DFT results

At the DD-PBE0 on HSE06 geometries level, Sr on Al's site in wurtzite AlN (space group P63mc) (charge +1, spin 1, about Cs symmetry, nucleus: Al with 4 N at 1.87 to 1.90 Å, 4.51 Å from the atom with the most spin, mean of 2 alike) shows an e²qQ/h of ²⁷Al of -2.68 MHz and a spin density integrated over the atom's Voronoi cell of 0.005 electrons.